Ba3MnRu2O9 (P-3m1); r2SCAN+U; volume per atom 13 A^3/atom
Y6Ag2C (P21/c); DFT (r2SCAN); Y–C nearest-neighbor distance 2.44 Å; Y–Ag nearest-neighbor distance 2.91 Å